Calculated properties

AlMe2Cl adsorbed on hydroxylated tetragonal SrTiO3(001), SrO-ended, with 3.3 OH that bridge two Sr and 3.3 lattice OH per nm², adsorbed without dissociation, 0.83/nm² | r2SCAN+rVV10 (remark: partly dissociated, with a bond stretched by over 18%; the real surface's reconstruction is left out; the surface is metastable, as it has a lower form) | shortest Cl-Sr bond length between adsorbate and surface: 3.13 angstrom | shortest Al-O bond length between adsorbate and surface: 1.80 angstrom | largest change in Al–Cl bond distance upon adsorption: 0.382 angstrom | largest change in Al–C bond distance upon adsorption: 0.083 angstrom | largest change in C–H bond distance upon adsorption: 0.011 angstrom